Calculated properties

| crystal | space group | functional | result |
|---|---|---|---|
| CaThB8 | Cmmm | r2SCAN | smallest boron–boron separation d_min 1.67 Å; closest Ca–B contact distance 2.75 Å; closest Th–B contact distance 2.78 Å |
| La6Co3Ag | P21/m | r2SCAN | closest La–Co contact distance 2.61 Å; closest La–Ag contact distance 3.25 Å |
| CaAg9Sn2 | R-3m | r2SCAN | smallest silver–silver separation d_min 2.76 Å; closest Ag–Sn contact distance 3.22 Å; closest Ca–Ag contact distance 3.23 Å |
| CaMgAgGa | F-43m | r2SCAN | closest Ca–Ag contact distance 3.02 Å; closest Ca–Ga contact distance 3.02 Å; closest Mg–Ag contact distance 3.02 Å |
| C12H24MnN6O8 | P-1 | r2SCAN+rVV10 | closest H–O contact distance 0.98 Å; closest N–H contact distance 1.02 Å; closest H–C contact distance 1.08 Å; closest C–O contact distance 1.25 Å; closest N–C contact distance 1.32 Å; closest Mn–O contact distance 2.13 Å |
| LaRhSe3 | Pnma | r2SCAN | closest Rh–Se contact distance 2.47 Å; closest La–Se contact distance 3.09 Å |
| LaPtAgSn2 | P4/nmm | r2SCAN | closest Pt–Sn contact distance 2.62 Å; closest Ag–Sn contact distance 2.79 Å; closest La–Sn contact distance 3.49 Å |
| Ca2YCu4Ge4 | Immm | r2SCAN | closest Cu–Ge contact distance 2.49 Å; closest Y–Ge contact distance 2.96 Å; closest Ca–Ge contact distance 3.00 Å |
| TaFe2B2 | P21/m | r2SCAN | smallest boron–boron separation d_min 1.82 Å; closest Fe–B contact distance 2.00 Å; closest Ta–B contact distance 2.47 Å |
| PdAgAu2 | Fm-3m | r2SCAN | closest Ag–Au contact distance 2.80 Å; closest Pd–Au contact distance 2.80 Å |
| BaInF6 | P2/c | r2SCAN | smallest fluorine–fluorine separation d_min 1.95 Å; closest In–F contact distance 2.04 Å; closest Ba–F contact distance 2.66 Å |
| BaSrCu4V4O16 | I-42d | r2SCAN+U | closest V–O contact distance 1.68 Å; closest Cu–O contact distance 1.92 Å; closest Sr–O contact distance 2.62 Å; closest Ba–O contact distance 2.78 Å |
| Mg3Pd2Zn | P4/mmm | r2SCAN | closest Mg–Pd contact distance 2.72 Å; closest Mg–Zn contact distance 2.82 Å |
| YPt2Sn2 | P4/nmm | r2SCAN | closest Pt–Sn contact distance 2.56 Å; closest Y–Sn contact distance 3.35 Å |
| Pb2CoNpO8 | Cmmm | r2SCAN+U | closest Np–O contact distance 2.02 Å; closest Co–O contact distance 2.07 Å; closest Pb–O contact distance 2.14 Å |
| LuThPt2 | Amm2 | r2SCAN | closest Lu–Pt contact distance 2.89 Å; closest Th–Pt contact distance 2.89 Å |
| BaCuAs2O7 | P21/c | r2SCAN | closest As–O contact distance 1.65 Å; closest Cu–O contact distance 1.92 Å; closest Ba–O contact distance 2.64 Å |
| Yb2Te4SO14 | P-1 | r2SCAN | closest S–O contact distance 1.47 Å; closest Te–O contact distance 1.84 Å; closest Yb–O contact distance 2.12 Å |
| CaY3Ir | P21/m | r2SCAN | closest Y–Ir contact distance 2.86 Å; closest Ca–Y contact distance 3.64 Å |
| K3Ag2O4 | Cmcm | r2SCAN | closest Ag–O contact distance 2.01 Å; closest K–O contact distance 2.62 Å |
| MnGe2Cl6 | C2/m | r2SCAN+U+rVV10 | closest Mn–Cl contact distance 2.44 Å; closest Ge–Cl contact distance 2.47 Å |
| TmZn3P3 | P63/mmc | r2SCAN | closest Zn–P contact distance 2.28 Å; closest Tm–P contact distance 2.80 Å |
| Sr3Ag2Ga4 | C2/m | r2SCAN | smallest gallium–gallium separation d_min 2.57 Å; closest Ag–Ga contact distance 2.67 Å; closest Sr–Ga contact distance 3.31 Å |
| Hf3Nb3Al2 | Pmmm | r2SCAN | smallest niobium–niobium separation d_min 2.83 Å; closest Hf–Al contact distance 2.85 Å; closest Hf–Nb contact distance 2.90 Å |